DFT results

PBEsol ΔSCF on r2SCAN+rVV10 geometries predicts that a surface Si atom (bonded to 3 Si, and to Mg of the adsorbate; 0.1 Å below the adsorbate-free surface's top heavy atom; one of 2 alike) beside the adsorbed product of the step MgCp2 → Mg(C5H5)* + C5H5* on clean Si(100)-p(2×2) with buckled dimers (surface coverage 0.85 nm⁻²) (remark: its lab check passed, but had no case like this; the product may have lower forms) has a core-level Si 2p3/2 binding energy (from the vacuum level of the adsorbate-free surface, calibrated to one measured line) of 103.91 eV and a core-level Si 2p3/2 binding-energy shift (relative to the substrate's own line) of -0.43 eV.